Calculated properties

| Formula | Space group | Case | Functional | Remark | Result |
|---|---|---|---|---|---|
| Ti3RhCo8 | P2/m, no. 10 | - | GGA-PBEsol | - | elastic Debye temperature 532.7 K |
| Co4AgAl5(110) | P4/mmm, no. 123 | d_slab = 4.0 Å | SG4 | - | density of states within about 0.2 eV of the Fermi level 1.195 states/eV per atom |
| InGaSeTe | P63mc, no. 186 | Cd replacing In, 1 out of 8 | r²SCAN+D3(BJ) | doubtful: the moment doesn't fit the electron count, so bands are partly filled on this k-mesh | calculated widest gap near the Fermi level 0.647 eV; calculated gap between filled and empty levels 0.000 eV |
| TaSn2PtSe8 | P3m1, no. 156 | Ga replacing Sn (site 2 of 2), 12.5% Ga substitution | optB86b-vdW | - | density of states within about 0.4 eV of the Fermi level 0.318 states/eV per atom |
| IrAl2 | P-62m | - | GGA-PBEsol | - | lowest optical phonon at the zone centre (negative if imaginary) 95.34 cm⁻¹ |
| Ti2MoPd(110) | Fm-3m, no. 225 | d_slab = 4.4 Å | r²SCAN | - | density of states within about 0.2 eV of the Fermi level 0.728 states/eV per atom |
| MgSc7Rh2Ag6 | I4mm, no. 107 | - | HSE | - | formation energy -0.49 eV per atom |
| CaP4 | P21/c | - | HSE | - | lattice constant a 5.735 Å; lattice constant b 5.232 Å; lattice constant c 7.791 Å; density 2.350 g/cm³; mean distance to the nearest neighbour 2.308 Å; β of the conventional cell 97.65 ° |
| CuCrS2 | R3m, no. 160 | neutral vacant Cr site, 28-atom host supercell, chemical potentials taken from the elemental phases | GGA-PBEsol | - | formation energy 1.81 eV |
| LaNi2Zn5(010) | Immm, no. 71 | d_slab = 10.8 Å | HSE | doubtful: it includes the strain energy of another functional's geometry | surface energy 1.15 J/m² |
| Cr6GaGe | Pm-3, no. 200 | - | PBEsol+DMFT | - | largest lasting moment of a d shell in the paramagnet 0.191 μB; largest instantaneous moment of a d shell 1.973 μB; mass enhancement of the quasiparticles 1.293 |
| UMoC2(001) | Pnma, no. 62 | d_slab = 11.0 Å | r²SCAN+SOC | - | density of states within about 0.2 eV of the Fermi level 1.205 states/eV per atom |
| ThCr2Si2-type SrCo2Si2(100) | - | d_slab = 3.9 Å | mBEEF | - | work function 3.57 eV |
| InAl4AsSb2P2 | Imm2, no. 44 | - | PET-OMat-S (machine-learned potential) | - | bulk modulus 59 GPa |
| Mg2WMoO6 | R3 | Ca substituting for Mg (site 1 of 2), 1 in 8 | GGA-PBEsol | - | substitution energy -1.02 eV |
| CaScInO4 | Cmc21, no. 36 | - | BEEF-vdW | doubtful: it includes the strain energy of another functional's geometry | energy of mixing from CaSc2O4 and CaIn2O4 in the Cmcm structure 16.05 meV/atom |